[HISS] C interstitial near the polar-face interfaces of SiO2 on 4H-SiC, model 3, 3.6 Å into the 4H-SiC from interface 2, the C face, (000-1), of 4H-SiC against SiO2, bonded to 1 C + 3 Si at charge +2, bonded to 1 C + 3 Si at charge -2 (remark: one site in one model; the same calculation in HSE06 missed its lab check): transition level above valence band of 4H-SiC (+2/+1) = 0.98 eV, transition level above valence band of 4H-SiC (+1/0) = 1.83 eV